First-principles data

With r2SCAN+rVV10, we obtain for cubic NdPt₂(100)/monoclinic CuAl(001) an ideal work of separation (W_sep) of 3.36 J/m2, a minimum interfacial distance of 2.42 Å and a Φ(NdPt₂) − Φ(CuAl) of 0.268 eV. With r2SCAN+rVV10 with HSE06 band edges, we obtain for the cubic RbF(100)/cubic Na₂S(111) interface, fit 2 a valence band step from Na₂S to RbF of -3.70 eV and a conduction band step from Na₂S to RbF of 0.457 eV. With r2SCAN+rVV10 with HSE06 band edges, we obtain for Fm-3m NaCl(100) on Fm-3m RbF(100), fit 2 a valence band step from RbF to NaCl of 0.693 eV and a conduction band step from RbF to NaCl of -0.363 eV. With HSE06+SOC, we obtain for the In₀.₆₈₇₅Ga₀.₃₁₂₅As₀.₈₁₂₅P₀.₁₈₇₅/InAs₁₋ₓPₓ (x = 0.5625) interface, (001) orientation, at the in-plane lattice constant of InP a conduction band step from In₀.₆₈₇₅Ga₀.₃₁₂₅As₀.₈₁₂₅P₀.₁₈₇₅ to InAs₀.₄₃₇₅P₀.₅₆₂₅ of 0.117 eV, a valence band step from InAs₀.₄₃₇₅P₀.₅₆₂₅ to In₀.₆₈₇₅Ga₀.₃₁₂₅As₀.₈₁₂₅P₀.₁₈₇₅ of 0.119 eV, a theoretical energy gap of In₀.₆₈₇₅Ga₀.₃₁₂₅As₀.₈₁₂₅P₀.₁₈₇₅ of 0.660 eV and a theoretical energy gap of InAs₀.₄₃₇₅P₀.₅₆₂₅ of 0.896 eV. With DFT (r2SCAN), we obtain for a (100)-oriented Hf₂Ta₄N₃ surface (P4₂/mnm) a work function of 4.65 eV. Calculations on trigonal MgI₂(0001) contacted by cubic Pt(111) with r2SCAN+rVV10 with HSE06 band edges (remark: this method failed a lab check: a barrier's change between two metals on one substrate) yield an n-type SBH of 1.98 eV and a p-type SBH of 2.15 eV. With r2SCAN+rVV10, we obtain for Fd-3m Ge(100) on P42/nmc HfO2(001) an ideal work of separation (W_sep) of 0.921 J/m2, a minimum interfacial distance of 1.93 Å and an interfacial dipole of 0.223 eV. Calculations on ZrCuSn (P6₃mc) with r2SCAN+rVV10 yield a B0 of 117 GPa.